[PBEsol] ZrAl (P4/mmm, No. 123): ω_ln = 16.2 meV, defect-free London length λ_L = 45 nm, coherence length ξ of the defect-free superconductor = 321 nm, superconducting gap variation over the Fermi surface = 97 %, electron–phonon coupling constant times mean square phonon energy = 207 meV²
[PBEsol] Th2CN (R-3m, No. 166): ω_ln = 26.4 meV, defect-free London length λ_L = 52 nm, coherence length ξ of the defect-free superconductor = 265 nm, superconducting gap variation over the Fermi surface = 37 %, electron–phonon coupling constant times mean square phonon energy = 516 meV²